Compound & System & Method & 0 K thermochemical limit for the reaction [eV] \\
\hline
gas-phase dissociative ionization e⁻ + α-terpinene → C7H9 (SMILES CC1=CC=[C]CC1) + iPr⁺ + 2 e⁻ & parent molecule: 1-isopropyl-4-methyl-1,3-cyclohexadiene & CCSD(T)//ωB97X-D3(BJ) & 11.70 \\